r²SCAN+rVV10 run on Sn2SO2 (space group Cm, No. 8) finished: E_f = -1.21 eV per atom
DFT (PBEsol) run on Au2RbK2CsP2 (space group Pm, No. 6), +2% (001) biaxial strain finished: cell volume per atom = 30.3 Å^3/atom
r2SCAN meta-GGA run on ZnCdMg2Te4 (space group Pmm2, No. 25), sheared by +3.38% between the [010] and [100] axes finished: strain energy = 1.108 meV atom⁻¹, shear stress τ = 0.321 GPa
PET-OMAD-S (machine-learned potential) run on GaPd2Mg (space group Fm-3m, No. 225) finished: E_f = -0.72 eV per atom
BEEF-vdW run on Al8HfZr3 (space group P3m1, No. 156) finished: N(E) within ~0.4 eV of EF = 0.377 states/eV per atom
DFT (PBEsol) run on PdPt (space group I41/amd, No. 141) finished: E_f = -0.03 eV per atom
r2SCAN meta-GGA run on AlCuPtTi (space group F-43m, No. 216), at the lattice parameters of TiNiCuAl finished: ⟨dNN⟩ = 2.559 angstrom, mean bond length between the Pt site and its 8 nearest neighbours = 2.559 angstrom
r2SCAN meta-GGA run on GaAg2BO4 (space group I-4, No. 82), -0.75% (001) biaxial strain finished: cell volume per atom = 11.2 Å^3/atom
HSE06 hybrid DFT run on ZnMg3O4 (space group P-43m, No. 215), at a pressure of 8 GPa finished: calculated bandgap energy = 4.61 eV
MACE-MPA-0 (machine-learned potential) run on TiTaGaC (space group P-3m1) finished: bulk elastic modulus = 169 GPa
DFT-LDA run on Al5PAs2Sb2 (space group Imm2) finished: E_f = -0.36 eV per atom
r²SCAN+SOC run on AlCu2Mg2 (space group Immm, No. 71) finished: N(E) within ~0.2 eV of EF = 0.292 states/eV per atom